## hexagonal TaPbSe2 [P-6m2, No. 187]
r2SCAN results
net magnetization: 0.00 μ_B/atom

## Fe2CoB2 [Cmmm]
r2SCAN results
net magnetization: 1.32 μ_B/atom

## orthorhombic Ga2CaS4 [Cccm, No. 66]
r2SCAN+rVV10 results
net magnetization: 0.00 μ_B/atom

## orthorhombic Y5Ge2Te2 [Cmce, No. 64]
r2SCAN+rVV10 results
remark: the magnetic order is undecided
net magnetization: 0.06 μ_B/atom

## tetragonal Ta3Te2 [I4/mmm, No. 139]
vdW-DF3-opt2 results
net magnetization: 0.00 μ_B/atom

## Na3Y3(BO3)4 [P63mc]
r2SCAN+rVV10 results
net magnetization: 0.00 μ_B/atom

## Bi5Fe2O12 [C2/m]
r2SCAN results
net magnetization: 0.00 μ_B/atom

## rhombohedral Ca2N [R-3m, No. 166]
vdW-DF-cx results
net magnetization: 0.00 μ_B/atom

## tetragonal Ca2Ba2Sb2O [I4/mmm, No. 139]
HSE06 results
net magnetization: 0.00 μ_B/atom

## Li2AuSn [F-43m]
PBEsol results
net magnetization: 0.00 μ_B/atom

## AuTl3Bi [C2/m]
r2SCAN results
net magnetization: 0.00 μ_B/atom

## monoclinic TiBa2OF6 [Cc, No. 9]
HSE06 results
net magnetization: 0.00 μ_B/atom

## NbIr2 [I41/amd]
r2SCAN results
net magnetization: 0.00 μ_B/atom

## orthorhombic Sb2TeS5 [Cmcm, No. 63]
HSE06+D3 results
net magnetization: 0.00 μ_B/atom

## monoclinic TaBiCaO5 [P21/c, No. 14]
r2SCANh results
net magnetization: 0.00 μ_B/atom

## cubic MgTl4Cl6 [Im-3m, No. 229]
r2SCAN+rVV10 results
net magnetization: 0.00 μ_B/atom

## ThFe5 [P6/mmm]
r2SCAN results
net magnetization: 1.93 μ_B/atom

## Ra5Ta4O15 [P-3m1]
r2SCAN results
net magnetization: 0.00 μ_B/atom

## Ce4Fe3B6 [R-3m]
r2SCAN results
net magnetization: 0.00 μ_B/atom

## monoclinic Mo3Sb2O12 [P21/c, No. 14]
HSE06 results
net magnetization: 0.00 μ_B/atom

## monoclinic Ho5SiS5 [Cm, No. 8]
r2SCAN results
remark: 4f moments left out
net magnetization: 0.00 μ_B/atom

## SnCdP2 chalcopyrite
HSEsol results
net magnetization: 0.00 μ_B/atom

## orthorhombic CdLi2Cl4 [Imma, No. 74]
HSE06 results
net magnetization: 0.00 μ_B/atom

## orthorhombic CoTaB2 [Pnma, No. 62]
PBEsol results
net magnetization: 0.00 μ_B/atom

## rhombohedral MoCa3O6 [R-3, No. 148]
r2SCANh results
net magnetization: 0.00 μ_B/atom

## monoclinic Bi3Te2S2 [C2/m, No. 12]
r2SCAN results
net magnetization: 0.00 μ_B/atom

## MnTi3Se6 [R-3]
r2SCAN results
net magnetization: 0.30 μ_B/atom

## monoclinic Nb3Bi4LiO14 [C2/c, No. 15]
r2SCAN+rVV10 results
net magnetization: 0.00 μ_B/atom

## rhombohedral Tl3AsS3 [R3m, No. 160]
r2SCAN+rVV10 results
net magnetization: 0.00 μ_B/atom

## rhombohedral AlScMgO4 [R3m, No. 160]
r2SCAN+rVV10 results
net magnetization: 0.00 μ_B/atom

## tetragonal NaI3O8 [P-4, No. 81]
r2SCAN results
net magnetization: 0.00 μ_B/atom

## rhombohedral ZrScN2 [R-3m, No. 166]
r2SCAN results
net magnetization: 0.00 μ_B/atom